Simulation summary

Formula  Symmetry  Case  Theory  Remark  Result
Mn2CoPb  F-43m  -  r²SCAN-L  -  density of electronic states g(E) within roughly 0.2 eV on either side of the Fermi level 0.738 states/eV per atom; average band velocity magnitude at EF 2.859 10⁵ m/s; DOS spin polarization near EF -43.04 %; largest atomic spin magnetic moment 3.744 μB
SiCl4  I-43m  at 1.5 GPa  GW (G0W0 from HSE06)  -  theoretical minimum direct energy gap 9.844 eV
Cu1 Sn1 U1  No. 194  under biaxial strain of +2% in the (0001) plane  DFT-PBEsol  -  cell parameter a 4.941 angstrom; lattice parameter c 5.536 angstrom; ρ 11.93 g/cc; average nearest-neighbor distance ⟨dNN⟩ 2.768 angstrom; shortest bond length from Cu to its first coordination sphere 2.768 angstrom; longest Cu–neighbour distance in the first coordination sphere 3.171 angstrom
Al2 Co6 Ga3 In1  No. 8  -  DFT (LDA)  doubtful: it includes the strain energy of another functional's geometry  formation energy from the elements -0.36 eV per atom
Mg1 O6 Sr1 V1 Zr1  No. 216  -  vdW-DF-C09  doubtful: it includes the strain energy of another functional's geometry  formation energy from the elements -3.00 eV per atom
V4C2GaSn  P-6m2  -  AM05  doubtful: it includes the strain energy of another functional's geometry  formation energy from the elements -0.48 eV per atom
Ag2SbOF5  Imm2  -  DFT-r2SCAN  doubtful: two programs disagree under PBEsol  cell volume per atom 18.7 Å3/atom
Sc4Au3Cu  P4/mmm  +1.5% biaxial strain in the (001) plane  DFT (LDA)  -  density of electronic states g(E) within roughly 0.2 eV on either side of the Fermi level 0.820 states/eV per atom
CdSnCl6  P312  -  MACE-MPA-0 (machine-learned potential)  -  Voigt–Reuss–Hill shear modulus 9.07 GPa; E_VRH 23.76 GPa; stiffness matrix element C11 31.06 GPa; stiffness matrix element C12 14.15 GPa; stiffness matrix element C13 14.26 GPa; stiffness matrix element C33 42.23 GPa
Zr5Se8Te2  P3m1  -1% biaxial strain in the (0001) plane  optB88-vdW  -  density of electronic states g(E) within roughly 0.4 eV on either side of the Fermi level 0.234 states/eV per atom
In1 Pd2 Te1  No. 187  -  DFT-PBEsol  -  cell volume per atom 20.1 Å3/atom
Ag5 Br1 F4  No. 87  -  DFT-HSE06  -  theoretical minimum direct energy gap 1.871 eV
Ti4N5  I4/m  +5.4% shear strain between [110] and [001]  DFT-PBEsol  -  reflectivity at 589 nm 40.22 %; refractive index n (λ = 589 nm) 3.091; refractive index n (λ = 193 nm) 2.079; extinction coefficient k at 193 nm 2.083
Ge2 Ru4 Si2 Ti1 Zr2  No. 71  -  r²SCAN+D3(BJ)  -  density of electronic states g(E) within roughly 0.4 eV on either side of the Fermi level 0.600 states/eV per atom
Br1 F1 Ge1  No. 11  using the SnFBr cell parameters  r²SCAN+rVV10  -  hole conductivity effective mass (directional harmonic mean) 1.378 m_e
Ca1 Ir1 Rh3 Sr1  No. 160  under biaxial strain of +2% in the (11-20) plane  DFT-r2SCAN  -  lattice parameter c 13.25 angstrom; ρ 9.268 g/cc; average nearest-neighbor distance ⟨dNN⟩ 2.828 angstrom; shortest bond length from Ca to its first coordination sphere 3.132 angstrom; longest Ca–neighbour distance in the first coordination sphere 3.359 angstrom; strain component in the direction normal to (11-20) -1.852 %
Al1 Ga2 Hf1 Zn3  No. 12  ordering with C2/m symmetry, 33% of pairs unlike  DFT-r2SCAN  -  cell volume per atom 17.7 Å3/atom
Ir3 Pt4  No. 44  -  DFT-HSE06  -  theoretical energy band gap 0.00 eV
Ge7 S6 Se1  No. 148  -  DFT-HSE06  -  theoretical minimum direct energy gap 0.462 eV
ordered Mg0.5Zn0.5S0.5Se0.5  No. 186  -  DFT-HSE06  -  formation energy from the elements -1.20 eV per atom
Y2PN2  I4/mmm  -  DFT (LDA)  -  cell volume per atom 16.1 Å3/atom
Mn2 Mo1 N1  No. 160  under biaxial strain of -2% in the (11-20) plane  PBEsol+DMFT  -  maximum dynamically screened moment of a d shell in the paramagnetic state 1.092 μB; maximum instantaneous local moment of a d shell 2.292 μB; m*/m_band 1.958
Ga1 N1 O1 Zn1  No. 29  -  WC  -  theoretical minimum direct energy gap 1.343 eV
K2Mn2STeSe  Cm  -  PBEsol0  -  largest atomic spin magnetic moment 4.459 μB